First-principles data

Task: estimate the DFT-r2SCAN result for VSbO4 (I41md).
Answer: electron DOS effective mass 0.24 m₀, CB effective density of states at 300 K 2.9e+18 cm^-3, energy separation to the next conduction band of the same spin 1.22 eV, energy separation to the opposite-spin conduction band minimum 0.26 eV, m_h* 3.1 m₀ and hole density-of-states effective mass 3.4 m₀

Task: estimate the DFT-r2SCAN result for C-type Yb2Si2O7.
Answer: electron DOS effective mass 37 m₀, CB effective density of states at 300 K 5.7e+21 cm^-3, energy separation to the next conduction band of the same spin 0.00 eV, m_h* 28 m₀, hole density-of-states effective mass 24 m₀ and effective density of states at the valence band edge at 300 K 2.9e+21 cm^-3